{"formula": "iron cobalt silicide (FeCoSi2)", "sg": "P4/mmm, no. 123", "xc": "MACE-MPA-0 (machine-learned potential)", "elastic stiffness c44 [GPa]": 152.4, "ν_VRH": 0.322, "polycrystalline longitudinal sound velocity [km/s]": 8.588, "transverse elastic wave velocity in the polycrystal [km/s]": 4.399, "Debye temperature (elastic) [K]": 675.7}
{"formula": "TiAg2 intermetallic", "sg": "P4/nmm, no. 129", "xc": "r2SCAN", "elastic stiffness c44 [GPa]": 47.84, "ν_VRH": 0.353, "polycrystalline longitudinal sound velocity [km/s]": 4.290, "transverse elastic wave velocity in the polycrystal [km/s]": 2.044, "Debye temperature (elastic) [K]": 265.0}
{"formula": "BeZn2S2Se", "sg": "I-4m2, no. 119", "xc": "PET-OMAD-S+D3(BJ) (machine-learned potential)", "elastic stiffness c44 [GPa]": 46.74, "ν_VRH": 0.303, "polycrystalline longitudinal sound velocity [km/s]": 5.467, "transverse elastic wave velocity in the polycrystal [km/s]": 2.905, "Debye temperature (elastic) [K]": 369.7}
{"formula": "CaMg2NSb", "sg": "P4/mmm, no. 123", "xc": "PET-OMat-S+D3(BJ) (machine-learned potential)", "elastic stiffness c44 [GPa]": 53.46, "ν_VRH": 0.197, "polycrystalline longitudinal sound velocity [km/s]": 6.083, "transverse elastic wave velocity in the polycrystal [km/s]": 3.736, "Debye temperature (elastic) [K]": 467.4}
{"formula": "NiCuGaAl intermetallic", "sg": "F-43m, no. 216", "xc": "GAM", "elastic stiffness c44 [GPa]": 124.6, "Drude plasma energy ħω_p averaged over directions [eV]": 7.227, "direction-averaged ρλ [10⁻¹⁶ Ω m²]": 9.795, "ν_VRH": 0.290}
{"formula": "lithium hafnium nitride (LiHf2N3)", "sg": "P-3m1, no. 164", "xc": "PET-OMat-S (machine-learned potential)", "elastic stiffness c44 [GPa]": 35.67, "ν_VRH": 0.261, "polycrystalline longitudinal sound velocity [km/s]": 4.916, "transverse elastic wave velocity in the polycrystal [km/s]": 2.796, "Debye temperature (elastic) [K]": 408.7}
{"formula": "La2AlCd intermetallic", "sg": "P4/mmm, no. 123", "xc": "PET-OMat-S (machine-learned potential)", "elastic stiffness c44 [GPa]": 35.74, "ν_VRH": 0.268, "polycrystalline longitudinal sound velocity [km/s]": 3.632, "transverse elastic wave velocity in the polycrystal [km/s]": 2.045, "Debye temperature (elastic) [K]": 220.6}
{"formula": "ordered Sc0.4Ga0.4Al0.2N", "sg": "R3m, no. 160", "xc": "MACE-MPA-0 (machine-learned potential)", "elastic stiffness c44 [GPa]": 90.90, "ν_VRH": 0.290, "polycrystalline longitudinal sound velocity [km/s]": 8.164, "transverse elastic wave velocity in the polycrystal [km/s]": 4.443, "Debye temperature (elastic) [K]": 680.9}